Simulation summary

| compound | functional | remark | log10 of the forward rate constant in s⁻¹ (200 °C) | log10 of the forward rate constant in s⁻¹ (300 °C) | log10 of the forward rate constant in s⁻¹ (400 °C) | log10 of the backward rate constant in s⁻¹ (300 °C, per site at unit coverages) | log10 of the reaction probability per collision from the gas (300 °C) |
|---|---|---|---|---|---|---|---|
| *HCOOH → *COOH + *H over Ir(211) | harmonic transition-state theory on optB88-vdW//rev-vdW-DF2 | the same calculation in rev-vdW-DF2 missed its lab check on barriers; the saddle is mainly another motion than the bond's breaking | 11.1 | 11.3 | 11.5 | 2.7 | 0.0 |